Compound	System	Method	Remark	ΔE_mix vs. 0.875 SrO + 0.125 MgO, both rock salt [meV per formula unit]
Mg-doped rock-salt SrO (2 Mg replacing Sr in 16 formula units)	single quasi-random supercell, zero stress	HSE06 on r2SCAN+rVV10 geometries	not checked against measurements	178.3